Computed values

| Formula | Space group | Case | Functional | Remark | Result |
|---|---|---|---|---|---|
| NbGeTe4 | Cmc21 | - | PET-OMAD-S (machine-learned potential) | doubtful: it includes the strain energy of another functional's geometry | ΔH_f -0.25 eV/atom |
| monoclinic FePd6Zn5 (1 0 0) | C2/m, monoclinic | film thickness 19.6 Å | BEEF-vdW | - | WF 4.89 eV |
| rhombohedral InTeS2 | R-3m, rhombohedral | - | DFT (PBEsol) | - | θ_D from elastic constants 172.9 K |
| hexagonal MgV4GaC2 (11-20) | P-6m2, hexagonal | film thickness 5.8 Å | HSEsol | - | calculated band gap 0.00 eV |
| monoclinic ZnIn6GeN8 | Pm, monoclinic | Al on the In site (site 6 of 6), 1 out of 12 | GW (G0W0@r2SCAN) | - | calculated largest gap near E_F 0.603 eV; calculated HOMO-LUMO energy gap ΔE_HL 0.603 eV |
| tetragonal LaRhPdGa2 | I-4m2, tetragonal | Si on the Ga site, 1 out of 10 | HSE06 hybrid DFT | - | substitution energy E_sub -0.45 eV |
| monoclinic K2TeBr4I2 | C2/m, monoclinic | neutral I-on-Te antisite, supercell size: 36 atoms, reference: pure elements | DFT (PBEsol) | - | defect formation enthalpy ΔH_f 2.20 eV |
| Fe6PdNi5 | Cmmm | - | HSE12s | doubtful: the cells may be in different spin or electronic states, so their differences needn't come from the stated change | spin polarisation of the electronic states near the Fermi level -51.24 %; largest local spin magnetic moment μ_spin 3.461 μB |
| TaWS2Se2 | P3m1 | neutral S-on-Se antisite (next to 3 W), 24-atom cell, from the pure elements | r2SCAN+D3(BJ) | - | defect formation enthalpy ΔH_f -0.48 eV |
| triclinic Fe4PdNi7 (0 0 1) | P-1, triclinic | film thickness 18.4 Å | DFT (PBEsol) | - | density of states N(E) averaged over approximately E_F ± 0.2 eV 1.008 states/eV per atom; spin polarisation of the electronic states near the Fermi level -65.84 %; largest local spin magnetic moment μ_spin 2.938 μB |
| monoclinic HfSn3O8 | P2, monoclinic | - | DFT (PBEsol) | - | calculated band gap 2.23 eV |
| Cs2AuAs | Cmcm | - | DFT (PBEsol) | - | ΔH_f -0.48 eV/atom |
| Y4Ag4SeS3Te4 | Cm | - | DFT (PBEsol) | - | reciprocal of the direction-averaged inverse hole effective mass 0.760 mₑ; energy relative to the composition-weighted average of YAgSeTe and YAgSTe in their R-3m forms 3.643 meV/atom |
| monoclinic Ta2NbMo8 (1 0 0) | C2/m, monoclinic | film thickness 7.8 Å | HSE06 hybrid DFT | - | WF 4.09 eV |
| Y2ZrRh3 | P-3m1 | (10-10) surface, 8.2 Å film | r2SCAN meta-GGA | - | density of states N(E) averaged over approximately E_F ± 0.2 eV 0.498 states/eV per atom |
| K2PbSeTe | P21/m | neutral Pb vacancy, 40-atom cell | r2SCAN meta-GGA | - | average outward breathing displacement of the defect's nearest neighbours 0.109 Å; largest displacement of a host atom 0.304 Å |